First-principles data

According to r2SCAN on HSE06 geometries, a substitutional zinc impurity at the indium site neighboring a substitutional zinc impurity at the indium site in cubic diindium trioxide (charge -1, spin 1/2, on the In site with 6 O at a mean 2.18 Å and the In site with 6 O at a mean 2.19 Å, about C1 symmetry, nucleus: In with 6 O at 2.14 to 2.25 Å, 2.25 Å from the atom with the most spin) (remark: this charge is never the stable one) has a quadrupole coupling eQVzz/h of ¹¹⁵In of -62.7 MHz and a net spin on the atom (in its Voronoi cell) of -0.008 electrons.